Calculated properties

Ge, substitutional oxygen, off-site O (O_i-vacancy-like), q = -1, total spin moment 1 μB by PBEsol (remark: from a small supercell, whose images affect the defect strongly; the host's gap nearly or wholly closes in this functional; rough, as an atom is too loosely held to be harmonic; the force constants are rough; sensitive to a small gap between the defect's levels) -> k_stretch(O–Ge) for the 2 nearest Ge neighbouring O or its starting site 9.7 eV/Å², radial force constant for the 3rd shortest O–Ge contact (counting Ge atoms neighbouring O or its unrelaxed site) -0.4 eV/Å², O–Ge bond-stretching force constant (4th closest Ge atom among the neighbours of O and of its original site) 0.2 eV/Å²